With HSE06, we obtain for a calcium-on-zirconium substitution next to a strontium-on-zirconium substitution (Ca_Zr–Sr_Zr) in baddeleyite (ZrO2) (remark: the host may rearrange around Ca_Zr–Sr_Zr(0); the host may rearrange around Ca_Zr(0); the host may rearrange around Sr_Zr(0)) a pair binding energy for neutral pair from neutral constituents (energy cost of separating the pair) of 1.27 eV. With r2SCAN, we obtain for the tetragonal perovskite TiSnO3(100) surface (P4mm) (terminated by a half-occupied layer of SnO over TiO2, from the bulk band edges) an ionisation energy of 4.68 eV. With r2SCAN, we obtain for the SrV2O6(010) surface (Pnma) (terminated by SrV2O6 over SrV2O6, from the bulk band edges) an ionisation energy of 7.18 eV. With r2SCAN+rVV10 with HSE06 band edges, we obtain for a nitrogen-on-selenium substitution (N_Se) in ordered CuAlTe1.5Se0.5 (C2) a transition level ε(0/−) measured from the VBM of 0.06 eV and a transition level ε(0/−) measured down from the CBM of 1.99 eV. With r2SCAN with HSE06 band edges, we obtain for a nitrogen-on-oxygen substitution (N_O) in In2Ti2O7 (C2/m) (site 4i at 0.43 0 0.73) a zero-phonon line energy E_ZPL for capture of an electron by the defect with charge 0 of 2.77 eV, a structural relaxation energy after a defect of charge 0 captures an electron of 1.18 eV, a mean phonon energy of the q → q − 1 electron-capture transition with q = 0 of 60 meV, a lower bound on the HR factor for electron capture at charge 0 of 19.7, a classical barrier for nonradiative electron capture in the 0 charge state of 0.53 eV and an emission peak energy for radiative electron capture in charge state 0 of 1.59 eV. Calculations on the lithium interstitial (Li_i) in PtS (P42/m) (in the growth that favours it most) with r2SCAN with HSE06 band edges yield a defect formation energy with EF halfway between the VBM and CBM of 0.80 eV. With r2SCAN with HSE06 band edges, we obtain for F on O's site in Bi12SiO20 (I23) (site 8c at 0.2 0.2 0.2, in the growth that favours it most) (remark: further charges may be stable) a ΔEf(q = +1) with the Fermi energy at the VBM of -1.89 eV. With r2SCAN with HSE06 band edges, we obtain for a strontium vacancy (V_Sr) in monoclinic SrBiO3 (in equilibrium with the phases into which the crystal would decompose) (remark: further charges may be stable) a ΔEf(q = 0) with the Fermi energy at the VBM of 1.91 eV and a ΔEf(q = -2) with the Fermi energy at the VBM of 3.02 eV. With r2SCAN, we obtain for the CaYCuSe3(011) surface (Cmcm) (terminated by Cu over Se) a perpendicular relaxation of the outermost copper atoms away from the slab's central plane of -0.32 Å. Calculations on the (310) surface of Bi2(SO4)(TeO3)2 (C2/c) (ending in Bi over BiO) with r2SCAN yield an unoccupied surface-state position below the conduction band edge of 0.43 eV and a tensile surface stress τ averaged over in-plane directions of 0.5 N/m. Calculations on Te on As's site in Cd2SiAs4 (Pnma) (site 4c at 0.1 0.25 0.96) with DD-RSH-CAM (remark: further charges may be stable) yield a transition level ε(+/0) measured from the VBM of 0.76 eV and a transition level ε(+/0) measured down from the CBM of 0.02 eV. With r2SCAN with HSE06 band edges, we obtain for a vanadium-on-magnesium substitution in Mg6Se5S (C2/m) (site 4i at 0.26 0 0.75) an emission FWHM at room temperature for electron capture in charge state +1 of 0.36 eV.